DFT results

Compound  System  Functional  Remark  F 1s BE shift (reference: F attached to Si in SiF4 vapor) [eV]  Initial-state term of ΔEB(F 1s) relative to F attached to Si in SiF4 gas [eV]  F 1s BE shift due to final-state effects, referenced to F bound to Si in SiF4 vapor [eV]
clean monoclinic HfO2(001) surface  F atom (in F3Si; bonded to Si; one of 2 alike) of reacted SiF4 (split into F3Si (on Hf and O) and F (on Hf)), surface concentration Γ = 0.95 nm⁻²  r2SCAN ΔSCF on r2SCAN+rVV10 geometries  not checked against measurements; the surface is metastable, as it has a lower form; other products may be lower  -1.39  -0.01  -1.38